Calculated properties

Formula  Theory  d(ad–C), shortest, most stable site [Å]  had at the global-minimum site (zero at the clean surface's outermost atom) [Å]  Bader charge at the most stable site [e]  abs(μ_spin) on the adatom (Hirshfeld, lowest site) [μ_B]
Ni/graphene (single adatom) at 1.5% biaxial tension  r²SCAN+rVV10  2.09  1.49  0.50  0.00